First-principles data

Within r²SCAN+rVV10, monoclinic IrPtGeSi3 [Cm, no. 8] is found to have a volume of 16 Å³/atom.